oP10-FeB4, (001) facet, 4.5-Å-thick slab by PBEsol → density of states within about 0.2 eV of the Fermi level 0.437 states/eV per atom
AlCoRh2 (P3m1) by HSE06 → density of states within about 0.2 eV of the Fermi level 0.371 states/eV per atom, spin polarisation near the Fermi level 24.89 %, largest spin moment on one atom 1.777 μB